DFT results

wurtzite AlN (P63mc), Si on Al's site next to Ti on Al's site, charge +1, spin 1/2, about C1 symmetry, nucleus: Al with 4 N at 1.88 to 1.89 Å, 3.14 Å from the atom with the most spin by r2SCAN on HSE06 geometries (remark: the isotropic part lacks core polarization) => isotropic ²⁷Al HFCC 10.8 MHz, ²⁷Al anisotropic hyperfine constant b (A∥ = a + 2b) 0.86 MHz
theta-alumina, Si-on-Al substitution adjacent to a Hf-on-Al substitution, charge +1, spin 1/2, on the Al site with 4 O at a mean 1.77 Å and the Al site with 6 O at a mean 1.93 Å, about Cs symmetry, nucleus: Al with 4 O at 1.76 to 1.79 Å, 2.99 Å from the atom with the most spin, mean of 2 alike by HSE06 (remark: this charge is never the stable one; the isotropic part lacks core polarization) => isotropic ²⁷Al HFCC 11.7 MHz, ²⁷Al anisotropic hyperfine constant b (A∥ = a + 2b) 5.54 MHz